Computed values

orthorhombic ordered Zr0.5Ti0.5NbSi2 (#25), pressure: 2.5 GPa by DFT-PBE -> lattice constant a 3.645 Å, lattice constant b 7.596 Å, lattice constant c 4.588 Å, density 5.717 g/cm³, mean distance to the nearest neighbour 2.623 Å, shortest distance from Si to its first shell of neighbours 2.600 Å